an InNi3(10-10) slab (P63/mmc, No. 194) (4.6 Å film) was studied in r2SCAN, where its total magnetic moment per atom equals 0.4 μB/atom. Within mBEEF, FeYB (P4/nmm, No. 129) is found to have a total magnetic moment per atom of 0.4 μB/atom. Within rVV10, UO2Br (Cmcm, No. 63) is found to have a total magnetic moment per atom of 0.2 μB/atom. Al2Co3Rh3 (Pm, No. 6) was studied in r2SCAN (remark: doubtful: the cell isn't fully relaxed), where its total magnetic moment per atom equals 0.8 μB/atom. A sheet of CrOCl (Pmmn, No. 59) (2 layers) was studied in r2SCAN, where its total magnetic moment per atom equals 1.0 μB/atom. A (001) film of NdTeCl (about 8 Å thick, with S for the outermost Te) was studied in LDA, where its total magnetic moment per atom equals 1.0 μB/atom. a NpI3(0001) slab (P63/m, No. 176) (9.1 Å film) was studied in LDA+U (remark: not the ground state), where its total magnetic moment per atom equals 1.0 μB/atom. Within PBEsol, a BiMnCsCl6(11-20) slab (P312, No. 149) (10.2 Å film) is found to have a total magnetic moment per atom of 0.6 μB/atom. The (110) surface of MnRuCoSi (F-43m) (4.0 Å film) was studied in PBEsol, where its total magnetic moment per atom equals 1.0 μB/atom. Within r2SCAN, a Cr6ScGe6(10-11) slab (P6/mmm, No. 191) (7.6 Å film) (remark: doubtful: the cells may be in different spin or electronic states, so their differences needn't come from the stated change) is found to have a total magnetic moment per atom of 0.6 μB/atom. Within HSE06, CoCd2As2O8 (P-1, No. 2) is found to have a total magnetic moment per atom of 0.2 μB/atom. a D019 GaFe3(10-10) slab (8.8 Å film) was studied in PBEsol, where its total magnetic moment per atom equals 1.6 μB/atom.